{"formula": "Ba6P3O", "sg": "Cmc2_1, No. 36", "xc": "r2SCAN+rVV10", "mean phonon frequency [cm-1]": 125, "Debye temperature of the mean phonon frequency [K]": 240, "widest phonon gap [cm-1]": 30, "zero point energy [meV/atom]": 23.2, "isochoric specific heat at 298 K [J/(g K)]": 0.257}
{"formula": "YPS", "sg": "Pnma, No. 62", "case": "T = 300 K", "xc": "DFT (r2SCAN)", "lattice thermal conductivity [W/(m K)]": 6.5, "isotopically pure lattice thermal conductivity [W/(m K)]": 6.5, "lattice thermal conductivity in 100 nm grains [W/(m K)]": 4.7, "lattice thermal diffusivity [mm²/s]": 3.5, "isochoric heat capacity [MJ/(m³ K)]": 1.86, "heat capacity weighted anharmonic linewidth percent of frequency": 0.94}
{"formula": "CeHf7O16", "sg": "P1", "case": "electrons", "xc": "r2SCAN with spin–orbit coupling", "remark": "The electrons are so heavy that they may hop rather than move in bands, which the calculation assumes", "Seebeck coefficient at 600 K (doping 1e+18 per cm³) [μV/K]": -809, "Seebeck coefficient at 600 K (doping 1e+19 per cm³) [μV/K]": -611, "Seebeck coefficient at 600 K (doping 1e+20 per cm³) [μV/K]": -412, "Seebeck coefficient at 600 K (doping 1e+21 per cm³) [μV/K]": -213}
{"formula": "perovskite GdMnO3", "xc": "r2SCAN+U", "isochoric specific heat at 298 K [J/(g K)]": 0.382}
{"formula": "YAgCr2O8", "sg": "I-4, No. 82", "xc": "r2SCAN with spin–orbit coupling", "remark": "The undoped crystal's own electrons and holes change the coefficient by 10 μV/K or more up to 10¹⁸ per cm³ at 900 K, and the second set's often at heavier doping and lower temperature too. Those values hang on the gap, and on giving electrons and holes the same relaxation time. r2SCAN usually makes a gap too narrow. HSE06 gives these bands a gap of 2.37 eV; The holes are so heavy that they may hop rather than move in bands, which the calculation assumes", "undoped Seebeck coefficient (900 K) [μV/K]": -609}
{"formula": "Ca3GeO4Cl2", "sg": "Pnma", "case": "at 300 K", "xc": "DFT (r2SCAN)", "lattice thermal conductivity [W/(m K)]": 1.3, "isotopically pure lattice thermal conductivity [W/(m K)]": 1.3, "lattice thermal conductivity in 100 nm grains [W/(m K)]": 1.2, "lattice thermal diffusivity [mm²/s]": 0.66, "isochoric heat capacity [MJ/(m³ K)]": 1.99, "heat capacity weighted anharmonic linewidth percent of frequency": 4.3}
{"formula": "FeCo6Ga5", "sg": "Cmmm, No. 65", "xc": "DFT (r2SCAN)", "mean phonon frequency (Fe) [cm-1]": 221, "mean phonon frequency (Co) [cm-1]": 203, "mean phonon frequency (Ga) [cm-1]": 191}
{"formula": "Ba7Bi4O", "sg": "C2/m, No. 12", "case": "hole carriers", "xc": "HSE06 with spin–orbit coupling", "highest power factor over relaxation time (300 K) [×10¹⁰ W/(m K² s)]": 6.2, "highest power factor over relaxation time (600 K) [×10¹⁰ W/(m K² s)]": 6.2, "highest power factor over relaxation time (900 K) [×10¹⁰ W/(m K² s)]": 5.7}
{"formula": "NiAu2GaO6", "sg": "C2/c", "xc": "r2SCAN+U", "mean phonon frequency (Ni) [cm-1]": 296, "mean phonon frequency (Au) [cm-1]": 160, "mean phonon frequency (Ga) [cm-1]": 203, "mean phonon frequency (O) [cm-1]": 484}
{"formula": "Cd2P3Cl", "sg": "C2/c, No. 15", "xc": "DFT (r2SCAN)", "electronic permittivity": 7.61, "ionic permittivity": 5.86, "refractive index": 2.76, "birefringence": 0.238, "reflectance below the gap": 0.219, "electronic polarisability [Å³ per formula unit]": 22.3}
{"formula": "In7GaP8", "sg": "F-43m", "case": "at 300 K", "xc": "r2SCAN+rVV10", "lattice thermal conductivity [W/(m K)]": 43, "isotopically pure lattice thermal conductivity [W/(m K)]": 43, "lattice thermal conductivity in 100 nm grains [W/(m K)]": 11, "lattice thermal diffusivity [mm²/s]": 28, "isochoric heat capacity [MJ/(m³ K)]": 1.50, "heat capacity weighted anharmonic linewidth percent of frequency": 0.28}
{"formula": "Ba3Ta2S8", "sg": "P2/m, No. 10", "case": "hole carriers", "xc": "r2SCAN with spin–orbit coupling", "remark": "The undoped crystal's own electrons and holes change the coefficient by 10 μV/K or more up to 10¹⁸ per cm³ at 900 K, and the second set's often at heavier doping and lower temperature too. Those values hang on the gap, and on giving electrons and holes the same relaxation time. r2SCAN usually makes a gap too narrow. HSE06 gives these bands a gap of 1.36 eV", "Seebeck coefficient at 300 K (doping 1e+18 per cm³) [μV/K]": 495, "Seebeck coefficient at 300 K (doping 1e+19 per cm³) [μV/K]": 299, "Seebeck coefficient at 300 K (doping 1e+20 per cm³) [μV/K]": 121, "Seebeck coefficient at 300 K (doping 1e+21 per cm³) [μV/K]": 39}
{"formula": "CuInSiTe4", "sg": "I-4", "xc": "r2SCAN+rVV10", "mean phonon frequency (Cu) [cm-1]": 125, "mean phonon frequency (In) [cm-1]": 116, "mean phonon frequency (Si) [cm-1]": 315, "mean phonon frequency (Te) [cm-1]": 107}
{"formula": "InAl(BO3)2", "sg": "R-3", "case": "electrons", "xc": "HSE06 with spin–orbit coupling", "Seebeck coefficient at 300 K (doping 1e+18 per cm³) [μV/K]": -434, "Seebeck coefficient at 300 K (doping 1e+19 per cm³) [μV/K]": -241, "Seebeck coefficient at 300 K (doping 1e+20 per cm³) [μV/K]": -85, "Seebeck coefficient at 300 K (doping 1e+21 per cm³) [μV/K]": -21}
{"formula": "LiNbO3-type ZnGeO3", "sg": "R3c, No. 161", "xc": "DFT (r2SCAN)", "remark": "signs depend on the cell's orientation", "ions' part of the Pockels coefficient (r33) [pm/V]": 0.50, "ions' part of the Pockels coefficient (r22) [pm/V]": 0.34, "ions' part of the Pockels coefficient (r13) [pm/V]": -0.09, "ions' part of the Pockels coefficient (r51) [pm/V]": -0.06}
{"formula": "nalipoite (NaLi2PO4)", "case": "electron transport", "xc": "r2SCAN with spin–orbit coupling", "Seebeck coefficient at 600 K (doping 1e+18 per cm³) [μV/K]": -512, "Seebeck coefficient at 600 K (doping 1e+19 per cm³) [μV/K]": -316, "Seebeck coefficient at 600 K (doping 1e+20 per cm³) [μV/K]": -138}